Calculations on Pd3Au4Mn2 in C2/m, monoclinic (with the lattice vectors of Mn2Au4Cu3) with r2SCAN yield a mean distance to the nearest neighbour of 2.730 Å and a mean distance from the Pd site to its 12 nearest neighbours of 2.766 Å.
With r2SCAN, we obtain for GaAl3BP5 in R3m (on the lattice of GaAl3BAs5) a mean distance to the nearest neighbour of 2.328 Å and a mean distance from the P site to its first shell of neighbours of 2.391 Å.
Calculations on PdErAs2 in P4/nmm, tetragonal (with the lattice vectors of UPdAs2) with PBEsol yield a mean distance to the nearest neighbour of 2.704 Å and a mean distance from the Er site to its 12 nearest neighbours of 3.008 Å.
Calculations on InBi2S4I in C2/m, monoclinic (+3% equibiaxial strain in (001), other strain components zero) with r2SCAN yield a mean distance to the nearest neighbour of 2.731 Å, a shortest distance from I to its first shell of neighbours of 3.525 Å and a longest distance from I to its first shell of neighbours of 4.387 Å.
Calculations on Al3Pd4La2Si in P-4m2, tetragonal (with the lattice vectors of La2Pd4Ga3Si) with r2SCAN yield a mean distance to the nearest neighbour of 2.673 Å and a mean distance from the Al site to its first shell of neighbours of 2.520 Å.
Calculations on Ni5Ag3In4 in P3m1 (+4.5% uniaxial strain along [11-20], other dimensions held) with r2SCAN yield a mean distance to the nearest neighbour of 2.639 Å, a shortest distance from Ag to its first shell of neighbours of 2.634 Å and a longest distance from Ag to its first shell of neighbours of 3.349 Å.
Calculations on Bi8Te3 in R-3m, rhombohedral (-1.5% equibiaxial strain in (0001), other strain components zero) with r2SCAN yield a mean distance to the nearest neighbour of 3.073 Å, a shortest distance from Bi to its first shell of neighbours of 3.040 Å and a longest distance from Bi to its first shell of neighbours of 3.257 Å.
Calculations on a freestanding sheet of cesium oxide with r2SCAN yield a mean distance to the nearest neighbour of 2.860 Å, a height between the outermost atoms of 3.043 Å, a lattice constant a of 4.194 Å and a mean distance from the Cs site to its 3 nearest neighbours of 2.860 Å.
Calculations on IrFeSe3 in Cmc2_1, orthorhombic (with the lattice vectors of FeCoSe3) with PBEsol yield a mean distance to the nearest neighbour of 2.286 Å and a mean distance from the Ir site to its 7 nearest neighbours of 2.484 Å.
Calculations on Mg3TeSe2 in Immm, orthorhombic (+2% equibiaxial strain in (010), other strain components zero) with HSE06 yield a mean distance to the nearest neighbour of 2.764 Å, a shortest distance from Se to its first shell of neighbours of 2.737 Å and a longest distance from Se to its first shell of neighbours of 2.865 Å.
Calculations on GeSi8C in R3m (on the lattice of SnSi8C) with r2SCAN yield a mean distance to the nearest neighbour of 2.259 Å and a mean distance from the Ge site to its 4 nearest neighbours of 2.386 Å.
With HSE06, we obtain for MgSbS2I in C2/m (on the lattice of MgSbSe2I) a mean distance to the nearest neighbour of 2.593 Å and a mean distance from the S site to its first shell of neighbours of 2.818 Å.